{"formula": "copper(I) oxide (Cu2O)", "sg": "Pn-3m", "case": "carbon substitutional on oxygen (C_O)", "xc": "G0W0 from r²SCAN + r²SCAN relaxation energies", "remark": "spin-orbit coupling matters here, and is left out; a charge may not be stable; a doubtful quasiparticle; not converged with the cell's size; not checked against measurements", "transition level ε(0/+) measured from the VBM [eV]": 0.04}